Calculated properties

formula & system & theory & remark & O 1s binding energy shift in the initial-state approximation, relative to the O mean in the pristine film [eV] & initial-state ΔBE(O 1s) vs. the same atom without the defect [eV] \\
\hline
amorphous In-Ga-O with In:Ga = 1:5 & O atom (bonded to 1 In and 2 Ga; 2.76 Å from the defect) at an O vacancy holding two H (charge +2; as one H on metal and a hydroxyl; the missing O was bonded to 1 In and 3 Ga; nearest metals Ga at 1.9 Å, Ga at 2.2 Å, Ga at 2.3 Å, In at 2.5 Å and Ga at 3.6 Å) & r2SCAN meta-GGA & not checked against measurements; a learned potential made the glass; without the cell's charged background, about 0.2 eV higher per unit of positive charge; with the core hole its sign may differ & -0.16 & 0.15 \\
amorphous mixed oxide of indium, gallium and zinc in the atomic proportions 1:2:1 & O atom (bonded to 1 In, 1 Ga and 2 Zn; 3.18 Å from the defect) at interstitial H (charge -1; as a hydroxyl; nearest metals Ga at 2.4 Å, Zn at 2.5 Å, Zn at 2.5 Å, In at 2.6 Å and Ga at 2.8 Å) & r2SCAN meta-GGA & not checked against measurements; a learned potential made the glass; metals trap two of the electrons, and in HSE06 such forms are almost never as stable as charge +1; without the cell's charged background, about 0.2 eV higher per unit of positive charge; with the core hole its sign may differ & 0.49 & -0.15 \\
amorphous phase of InGaZnO4 (3 K/ps quench) & O atom (bonded to 1 In, 1 Ga and 1 Zn; 2.48 Å from the defect) at interstitial H (charge -1; as H on metal; nearest metals Ga at 1.6 Å, Zn at 1.8 Å, Zn at 2.5 Å, Ga at 2.6 Å and Zn at 2.7 Å) & r2SCAN meta-GGA & not checked against measurements; a learned potential made the glass; usually not the lowest form at this charge; without the cell's charged background, about 0.2 eV higher per unit of positive charge; with the core hole its sign may differ & -0.84 & -0.31 \\
amorphous In-Ga-Zn oxide (In:Ga:Zn = 2:3:1) & O atom (bonded to 1 In and 3 Ga; to 3 Ga without the defect; 2.46 Å from the defect) at interstitial H (charge -1; as H on metal; nearest metals Ga at 1.8 Å, In at 2.0 Å, Ga at 2.8 Å, Ga at 3.0 Å and Ga at 3.2 Å) & r2SCAN meta-GGA & not checked against measurements; a learned potential made the glass; usually not the lowest form at this charge; without the cell's charged background, about 0.2 eV higher per unit of positive charge; with the core hole its sign may differ & 0.10 & -0.30 \\
amorphous In-Ga oxide (In:Ga = 1:1) & O atom (bonded to 3 In and 1 Ga; 3.01 Å from the defect) at an O vacancy holding two H (charge 0; as two H on metals; the missing O was bonded to 1 In and 2 Ga; nearest metals Ga at 1.9 Å, Ga at 2.0 Å, In at 2.2 Å, In at 3.5 Å and Ga at 3.7 Å) & r2SCAN meta-GGA & not checked against measurements; a learned potential made the glass; with the core hole its sign may differ & 0.20 & 0.01 \\
amorphous In-Ga-Zn oxide (In:Ga:Zn = 2:1:2) & O atom (bonded to 2 In, 1 Ga and 1 Zn; 2.78 Å from the defect) at an O vacancy (charge 0; the missing O was bonded to 1 In, 1 Ga and 2 Zn; nearest metals Zn at 1.5 Å, Ga at 1.7 Å, In at 1.9 Å, Zn at 2.6 Å and Zn at 3.6 Å) & r2SCAN meta-GGA & not checked against measurements; a learned potential made the glass; with the core hole its sign may differ & -0.68 & 0.01 \\
amorphous In-Ga-Zn oxide (In:Ga:Zn = 1:3:6) & O atom (bonded to 4 Zn; 3.12 Å from the defect) at an O vacancy (charge 0; the missing O was bonded to 1 Ga and 3 Zn; nearest metals Zn at 1.4 Å, Zn at 1.6 Å, Zn at 2.0 Å, Ga at 2.5 Å and Zn at 2.9 Å) & r2SCAN meta-GGA & not checked against measurements; a learned potential made the glass; with the core hole its sign may differ & -0.24 & 0.01 \\
amorphous In-Zn-O with In:Zn = 1:1 & O atom (bonded to 1 In and 2 Zn; to 3 In and 1 Zn without the defect; 1.49 Å from the defect) at interstitial H (charge -1; as a hydroxyl; nearest metals Zn at 2.5 Å, Zn at 2.6 Å, Zn at 2.7 Å, In at 2.8 Å and Zn at 3.0 Å) & r2SCAN meta-GGA & not checked against measurements; a learned potential made the glass; it may ionize in a larger cell; metals trap two of the electrons, and in HSE06 such forms are almost never as stable as charge +1; includes a lasting rearrangement of the glass; without the cell's charged background, about 0.2 eV higher per unit of positive charge; with the core hole its sign may differ & -0.53 & -0.32 \\
amorphous-phase Ga2O3 & O atom (bonded to 4 Ga; to 3 Ga without the defect; 3.09 Å from the defect) at interstitial H (charge -1; as a hydroxyl; nearest metals Ga at 2.6 Å, Ga at 2.6 Å, Ga at 2.8 Å, Ga at 2.8 Å and Ga at 2.9 Å) & r2SCAN meta-GGA & not checked against measurements; a learned potential made the glass; metals trap two of the electrons, and in HSE06 such forms are almost never as stable as charge +1; without the cell's charged background, about 0.2 eV higher per unit of positive charge; with the core hole its sign may differ & -0.19 & -0.24 \\
amorphous In-Zn-O with In:Zn = 1:3 & O atom (bonded to 1 In and 3 Zn; 3.27 Å from the defect) at interstitial H (charge +1; as a hydroxyl; nearest metals Zn at 2.5 Å, Zn at 2.5 Å, Zn at 2.5 Å, Zn at 2.6 Å and Zn at 2.7 Å) & r2SCAN meta-GGA & not checked against measurements; a learned potential made the glass; without the cell's charged background, about 0.2 eV higher per unit of positive charge; with the core hole its sign may differ & -0.32 & 0.07 \\
amorphous mixed oxide of indium, gallium and zinc in the atomic proportions 3:1:2 & O atom (bonded to 1 In and 3 Zn; 3.24 Å from the defect) at interstitial H (charge +1; as a hydroxyl; nearest metals Zn at 2.5 Å, In at 2.7 Å, Ga at 2.8 Å, Ga at 3.0 Å and In at 3.1 Å) & r2SCAN meta-GGA & not checked against measurements; a learned potential made the glass; the structure isn't a minimum in HSE06; without the cell's charged background, about 0.2 eV higher per unit of positive charge; with the core hole its sign may differ & -0.20 & 0.12 \\
amorphous Ga-Zn-O with Ga:Zn = 2:1 & O atom (bonded to 2 Ga and 1 Zn; 3.70 Å from the defect) at interstitial H (charge -1; as H on metal; nearest metals Ga at 1.7 Å, Ga at 1.8 Å, Ga at 3.2 Å, Ga at 3.3 Å and Ga at 3.6 Å) & r2SCAN meta-GGA & not checked against measurements; a learned potential made the glass; usually not the lowest form at this charge; includes a lasting rearrangement of the glass; without the cell's charged background, about 0.2 eV higher per unit of positive charge; with the core hole its sign may differ & -0.05 & -0.26 \\
amorphous mixed oxide of indium, gallium and zinc in the atomic proportions 4:2:3 & O atom (bonded to 3 In and 1 Zn; 2.97 Å from the defect) at an O vacancy holding one H (charge +1; as H on metal; the missing O was bonded to 2 In and 1 Ga; nearest metals Ga at 1.7 Å, In at 2.2 Å, In at 2.3 Å, Zn at 2.7 Å and Zn at 3.5 Å) & r2SCAN meta-GGA & not checked against measurements; a learned potential made the glass; without the cell's charged background, about 0.2 eV higher per unit of positive charge; with the core hole its sign may differ & -0.18 & 0.12 \\
amorphous In-Ga-O with In:Ga = 3:1 & O atom (bonded to 2 In and 1 Ga; 3.13 Å from the defect) at an O vacancy (charge +2; the missing O was bonded to 2 In and 1 Ga; nearest metals In at 2.1 Å, Ga at 2.4 Å, In at 2.8 Å, In at 3.1 Å and In at 3.5 Å) & r2SCAN meta-GGA & not checked against measurements; a learned potential made the glass; includes a lasting rearrangement of the glass; without the cell's charged background, about 0.2 eV higher per unit of positive charge; with the core hole its sign may differ & 0.28 & -0.18 \\
amorphous In-Ga-O with In:Ga = 1:2 & O atom (bonded to 1 In and 2 Ga; 2.29 Å from the defect) at an O vacancy (charge 0; the missing O was bonded to 1 In and 3 Ga; nearest metals In at 1.8 Å, Ga at 1.9 Å, Ga at 2.3 Å, Ga at 2.3 Å and Ga at 3.2 Å) & r2SCAN meta-GGA & not checked against measurements; a learned potential made the glass; with the core hole its sign may differ & 0.86 & 0.45 \\
amorphous Ga-Zn-O with Ga:Zn = 1:1 & O atom (bonded to 4 Ga; to 2 Ga and 1 Zn without the defect; 2.55 Å from the defect) at interstitial H (charge -1; as H on metal; nearest metals Zn at 1.6 Å, Ga at 2.2 Å, Ga at 2.4 Å, Ga at 2.9 Å and Ga at 3.0 Å) & r2SCAN meta-GGA & not checked against measurements; a learned potential made the glass; usually not the lowest form at this charge; without the cell's charged background, about 0.2 eV higher per unit of positive charge; with the core hole its sign may differ & -0.09 & -0.04 \\
amorphous mixed oxide of indium, gallium and zinc in the atomic proportions 1:1:2 & O atom (bonded to 1 In and 3 Zn; 2.58 Å from the defect) at an O vacancy holding one H (charge -1; as H on metal; the missing O was bonded to 2 In and 2 Zn; nearest metals Zn at 1.6 Å, In at 1.9 Å, Zn at 2.3 Å, In at 2.8 Å and Zn at 3.5 Å) & r2SCAN meta-GGA & not checked against measurements; a learned potential made the glass; metals trap two of the electrons, and in HSE06 such forms are almost never as stable as charge +1; without the cell's charged background, about 0.2 eV higher per unit of positive charge; with the core hole its sign may differ & 0.52 & 0.08 \\
amorphous mixed oxide of indium, gallium and zinc in the atomic proportions 1:1:4 & O atom (neighbours Zn at 1.92 Å (which has 4 O), Zn at 2.00 Å (4 O), Zn at 2.01 Å (4 O), Zn at 2.05 Å (4 O); 2.42 Å from the defect) at an O vacancy (charge +2; the missing O was bonded to 1 Ga and 3 Zn; nearest metals Zn at 2.2 Å, Zn at 2.4 Å, Ga at 2.4 Å, Zn at 2.6 Å and Ga at 3.1 Å) & r2SCAN meta-GGA & not checked against measurements; a learned potential made the glass; without the cell's charged background, about 0.2 eV higher per unit of positive charge; with the core hole its sign may differ & 0.64 & 0.56 \\
amorphous In-Ga-Zn oxide (In:Ga:Zn = 10:1:1) & O atom (bonded to 3 In and 1 Zn; 3.89 Å from the defect) at interstitial H (charge +1; as a hydroxyl; nearest metals Zn at 2.2 Å, In at 2.5 Å, In at 2.6 Å, In at 2.7 Å and In at 2.9 Å) & r2SCAN meta-GGA & not checked against measurements; a learned potential made the glass; without the cell's charged background, about 0.2 eV higher per unit of positive charge; with the core hole its sign may differ & 0.50 & 0.34 \\
amorphous In2O3 & O atom (bonded to 4 In; 3.66 Å from the defect) at interstitial H (charge -1; as a hydroxyl; nearest metals In at 2.9 Å, In at 2.9 Å, In at 2.9 Å, In at 3.0 Å and In at 3.0 Å) & r2SCAN meta-GGA & not checked against measurements; a learned potential made the glass; it may ionize in a larger cell; metals trap two of the electrons, and in HSE06 such forms are almost never as stable as charge +1; includes a lasting rearrangement of the glass; without the cell's charged background, about 0.2 eV higher per unit of positive charge; with the core hole its sign may differ & 0.23 & 0.18 \\
amorphous Ga-Zn oxide (Ga:Zn = 1:5) & O atom (bonded to 1 Ga and 3 Zn; 2.61 Å from the defect) at an O vacancy holding one H (charge +1; as H on metal; the missing O was bonded to 1 Ga and 3 Zn; nearest metals Zn at 1.5 Å, Zn at 2.1 Å, Zn at 2.1 Å, Ga at 2.4 Å and Zn at 3.4 Å) & r2SCAN meta-GGA & not checked against measurements; a learned potential made the glass; without the cell's charged background, about 0.2 eV higher per unit of positive charge; with the core hole its sign may differ & 0.53 & 0.27 \\
amorphous mixed oxide of indium, gallium and zinc in the atomic proportions 1:3:2 & O atom (bonded to 1 In, 1 Ga and 1 Zn; 3.66 Å from the defect) at interstitial H (charge -1; as H on metal; nearest metals Zn at 1.8 Å, In at 1.9 Å, Ga at 2.7 Å, In at 3.2 Å and Ga at 3.2 Å) & r2SCAN meta-GGA & not checked against measurements; a learned potential made the glass; usually not the lowest form at this charge; without the cell's charged background, about 0.2 eV higher per unit of positive charge; with the core hole its sign may differ & -0.35 & 0.16 \\
amorphous mixed oxide of indium, gallium and zinc in the atomic proportions 3:1:1 & O atom (bonded to 3 In; 3.45 Å from the defect) at an O vacancy (charge +2; the missing O was bonded to 3 In and 1 Ga; nearest metals Ga at 2.1 Å, In at 2.5 Å, In at 2.5 Å, In at 2.7 Å and In at 3.3 Å) & r2SCAN meta-GGA & not checked against measurements; a learned potential made the glass; without the cell's charged background, about 0.2 eV higher per unit of positive charge; with the core hole its sign may differ & -0.33 & 0.11 \\
amorphous mixed oxide of indium, gallium and zinc in the atomic proportions 2:1:3 & O atom (neighbours Ga at 1.89 Å (which has 4 O), In at 2.14 Å (5 O), In at 2.24 Å (5 O), In at 2.32 Å (5 O); 2.71 Å from the defect) at interstitial H (charge -1; as H on metal; nearest metals Ga at 1.7 Å, Zn at 2.0 Å, Zn at 2.4 Å, Zn at 2.8 Å and Zn at 3.2 Å) & r2SCAN meta-GGA & not checked against measurements; a learned potential made the glass; usually not the lowest form at this charge; without the cell's charged background, about 0.2 eV higher per unit of positive charge; with the core hole its sign may differ & -0.19 & 0.43 \\